Calculated properties

Formula; Symmetry; Case; Method; Remark; Result
hexagonal indium aluminum oxide (InAlO3); P63/mmc, hexagonal; neutral Al vacancy (VAl), 30-atom cell; PBE0; -; "theoretical maximum bandgap in the neighbourhood of the Fermi energy 2.574 eV; theoretical HOMO-LUMO gap 1.391 eV; cell spin magnetic moment 3 μ_B; largest local spin magnetic moment μ_spin 0.645 μ_B"
TiSnS4; Imma; (110) surface, 10.2 Å film; PBE+rVV10L; -; electron affinity 5.43 eV
rhombohedral ordered Mg0.4Zn0.6O; R3m, rhombohedral; neutral Mg vacancy (VMg) (site 1 of 2), 30-atom cell; PBE+D3; -; "cell spin magnetic moment 1.914 μ_B; largest local spin magnetic moment μ_spin 0.431 μ_B"
hexagonal GeMn3Pd3Si2; P-6, hexagonal; -; DFT (PBE); -; "mean density of states in a window of roughly ±0.4 eV centred on E_F 0.442 states/eV per atom; spin polarisation near the Fermi level -53.70 %; largest local spin magnetic moment μ_spin 3.068 μ_B"
trigonal K2O7Pb2Si2; P-3, trigonal; -; DFT (PBE); -; cell volume per atom 17.2 Å³ per atom
hafnium zirconium tantalum selenide (HfZrTaSe6); -; neutral Se vacancy (VSe) (next to 2 Ta and 1 Zr) in a sheet, 27-atom cell; DFT (PBEsol); -; mean density of states in a window of roughly ±0.4 eV centred on E_F 0.344 states/eV per atom
orthorhombic cobalt nickel aluminum silicide (CoNi4Al2Si3); Amm2, orthorhombic; Ag dopant on a Ni site (AgNi) (next to 2 Al, 6 Ni and 6 Si), 12.5% Ag; DFT-LDA; -; mean density of states in a window of roughly ±0.4 eV centred on E_F 0.381 states/eV per atom
tetragonal GeHfO8TiZr; I-4, tetragonal; -; WC; -; effective mass of electrons 2.39 m₀
HfZrO4; I-4m2; -; HSE06 hybrid DFT; -; theoretical E_g 5.67 eV
orthorhombic As2In4PSb; Cmmm, orthorhombic; -; r2SCAN meta-GGA; -; mean density of states in a window of roughly ±0.4 eV centred on E_F 0.440 states/eV per atom
GeSi3O8; C2; neutral Si vacancy (site 2 of 2), 24-atom cell, from the pure elements; PBE+D3; doubtful: it includes the strain energy of another functional's geometry; E_form 14.57 eV
monoclinic GeN2OSi; Cm, monoclinic; Cl dopant on an O site (ClO) (next to 2 Ge), 1 in 6; SevenNet-l3i5 (machine-learned potential); -; substitution energy E_sub 2.71 eV